First-principles data

We ran r²SCAN+rVV10 on P1 Rb1 S1 Se2 in No. 71 and found that its energy offset between the first and second valence bands is 0.15 eV.